Within HSE06, AsFMgZn in P-6m2 is found to have a calculated E_gap of 0.79 eV.

CoTiO3 in R-3 (+3% biaxial strain in the (10-10) plane) was studied in PBE, where its magnetic moment equals 0.60 μB per atom.

NiPZr2 in P2_1/m (+2.4% biaxial strain in the (001) plane) was studied in PBE, where its longest Zr bond length in the first coordination shell equals 2.883 angstrom and its ε_⊥ (normal to the (001) plane) equals -2.100 %.

indium sulfide (In2S3) in R-3m (+0.75% biaxial strain in the (0001) plane) was studied in LDA, where its total energy per atom referenced to zero strain equals 1.115 meV/atom and its average in-plane stress (σ_xx + σ_yy)/2 (tensile > 0) equals 1.111 GPa.

NbO4V in Pc was studied in PBEsol, where its ΔE_f equals -2.61 eV/atom.

Within PBEsol, CrO4Ti in Pmn2_1 (+2.25% shear strain between [010] and [001]) is found to have an average distance from each atom to its closest neighbor of 1.880 angstrom, a shortest center-to-vertex distance in the O coordination polyhedron of 1.828 angstrom and a longest O bond length in the first coordination shell of 2.027 angstrom.

GeSi3Ti3Zr in Pm (-1.5% biaxial strain in the (001) plane) was studied in PBEsol, where its volume equals 15.3 Å³/atom.

Sr3FeSi5O14 in P1 was studied in PBE+U, where its magnetic moment equals 0.17 μB per atom.